DFT results

SiH4 adsorbed on Ru/Si-terminated CsCl-type RuSi(110) precovered with 14.4 Si per nm², A = 0.97 nm² / rev-vdW-DF2 / net atoms-in-molecules (AIM) charge of the adsorbate: -0.02 e / ΔWF on adsorption: 0.00 eV / highest harmonic vibrational frequency of the adsorbate: 2172 cm⁻¹
α-cristobalite SiO2(101) slab bearing 4.9 single silanols (≡Si-OH) per square nanometer of surface, band of the bend of OH bonded to In and Si (one mode per cell) at the reacting site before the step In-O-H* + HfCl4 → In-O-HfCl3* + HCl (earlier: InMe3 binds at O-H and loses Me as CH4, then H2O replaces the grafted group's Me with OH, releasing CH4 (twice)), simulation cell of 1.6 nm² / GGA-PBEsol (remark: not checked against measurements) / infrared intensity I_⊥ (per cell, field perpendicular to the surface plane): 90 km/mol